{"formula": "tetragonal V4CrFe", "sg": "#123", "case": "+1% equibiaxial strain in (001)", "xc": "PBEsol+DMFT", "maximum PM-phase persistent d-shell moment [Bohr magnetons]": 0.209, "largest equal-time local magnetic moment of any d shell [Bohr magnetons]": 1.939, "QP mass enhancement": 1.283}
{"formula": "trigonal ZrVI6", "sg": "#162", "case": "external pressure of 8 GPa", "xc": "PBEsol+DMFT", "remark": "not the ground state", "maximum PM-phase persistent d-shell moment [Bohr magnetons]": 2.910, "largest equal-time local magnetic moment of any d shell [Bohr magnetons]": 3.088}
{"formula": "orthorhombic Y2Mn2FeCoGe4", "sg": "#21", "xc": "PBEsol+DMFT", "maximum PM-phase persistent d-shell moment [Bohr magnetons]": 2.995, "largest equal-time local magnetic moment of any d shell [Bohr magnetons]": 3.275}
{"formula": "orthorhombic CoSi", "sg": "#62", "xc": "PBEsol+DMFT", "maximum PM-phase persistent d-shell moment [Bohr magnetons]": 0.182, "largest equal-time local magnetic moment of any d shell [Bohr magnetons]": 1.337, "QP mass enhancement": 1.428}
{"formula": "Hf2NbC3", "sg": "P-3m1", "xc": "PBEsol+DMFT", "maximum PM-phase persistent d-shell moment [Bohr magnetons]": 0.063, "largest equal-time local magnetic moment of any d shell [Bohr magnetons]": 1.647, "QP mass enhancement": 1.031}
{"formula": "Zr2Ni4ZnAl", "sg": "P-3m1", "xc": "PBEsol+DMFT", "maximum PM-phase persistent d-shell moment [Bohr magnetons]": 0.053, "largest equal-time local magnetic moment of any d shell [Bohr magnetons]": 1.009, "QP mass enhancement": 1.125}
{"formula": "RbKPdBr4", "sg": "Pmmm", "xc": "PBEsol+DMFT", "maximum PM-phase persistent d-shell moment [Bohr magnetons]": 0.000, "largest equal-time local magnetic moment of any d shell [Bohr magnetons]": 0.799}
{"formula": "orthorhombic CuNiCrS4", "sg": "#23", "xc": "PBEsol+DMFT", "maximum PM-phase persistent d-shell moment [Bohr magnetons]": 0.284, "largest equal-time local magnetic moment of any d shell [Bohr magnetons]": 1.865, "QP mass enhancement": 1.383}
{"formula": "CuAu-I-type IrMn", "case": "under +3.6% shear between [110] and [001]", "xc": "PBEsol+DMFT", "maximum PM-phase persistent d-shell moment [Bohr magnetons]": 3.046, "largest equal-time local magnetic moment of any d shell [Bohr magnetons]": 3.345}
{"formula": "CrB-type VB", "case": "-2.4% strain applied along the [010] axis", "xc": "PBEsol+DMFT", "maximum PM-phase persistent d-shell moment [Bohr magnetons]": 0.094, "largest equal-time local magnetic moment of any d shell [Bohr magnetons]": 1.760, "QP mass enhancement": 1.172}
{"formula": "cubic ScZrRuPt", "sg": "#216", "case": "+1% equibiaxial strain in (001)", "xc": "PBEsol+DMFT", "maximum PM-phase persistent d-shell moment [Bohr magnetons]": 0.101, "largest equal-time local magnetic moment of any d shell [Bohr magnetons]": 1.469, "QP mass enhancement": 1.061}
{"formula": "tetragonal MoCuAl", "sg": "#129", "xc": "PBEsol+DMFT", "maximum PM-phase persistent d-shell moment [Bohr magnetons]": 0.076, "largest equal-time local magnetic moment of any d shell [Bohr magnetons]": 1.733, "QP mass enhancement": 1.067}
{"formula": "tetragonal MnFe2Rh", "sg": "#139", "xc": "PBEsol+DMFT", "maximum PM-phase persistent d-shell moment [Bohr magnetons]": 2.306, "largest equal-time local magnetic moment of any d shell [Bohr magnetons]": 2.932}
{"formula": "monoclinic Ta2CrMn2Fe", "sg": "#12", "xc": "PBEsol+DMFT", "maximum PM-phase persistent d-shell moment [Bohr magnetons]": 0.896, "largest equal-time local magnetic moment of any d shell [Bohr magnetons]": 2.216, "QP mass enhancement": 1.726}
{"formula": "Mn4AlIn3", "sg": "I4/mmm", "xc": "PBEsol+DMFT", "maximum PM-phase persistent d-shell moment [Bohr magnetons]": 3.374, "largest equal-time local magnetic moment of any d shell [Bohr magnetons]": 3.548}
{"formula": "cubic MgTiIrAl", "sg": "#216", "xc": "PBEsol+DMFT", "maximum PM-phase persistent d-shell moment [Bohr magnetons]": 0.057, "largest equal-time local magnetic moment of any d shell [Bohr magnetons]": 1.636}